DFT results

Yb4Sb2O [I4/mmm], on the lattice of Eu4Sb2O by GGA-PBEsol (remark: doubtful) → mean distance to the nearest neighbour 2.723 Å, mean distance from the Yb site to its first shell of neighbours 2.481 Å